{"compound": "amorphous SiO2 with 4.1 × 10¹⁴ OH groups/cm²", "system": "reaction O-H* + SiH2(NEt2)2 → O-SiH(NEt2)2* + H2 (first ligand exchange), cell area 1.45 nm²", "method": "r2SCAN+rVV10", "remark": "one patch of a glass that a learned potential made", "d_Si–O (newly formed bond, final state) [Å]": 1.65}